## trigonal Mg4Ti2O3N3 in P-3m1
r2SCAN results
volume: 9.5 A^3/atom

## tetragonal Pb2ZrTiO6 in P4mm
r2SCAN results
shear modulus: 47 GPa
Young's modulus (Y): 123 GPa
experiment: PbZr0.5Ti0.5O3 (alloy): shear modulus = 30 GPa (ceramic, sample possibly porous)

## orthorhombic PtSiS in Pbca
r2SCAN+rVV10 results
shear modulus: 84 GPa
Young's modulus (Y): 214 GPa

## As2TeO8 in P21/c
r2SCAN+rVV10 results
ΔE_f: -1.14 eV/atom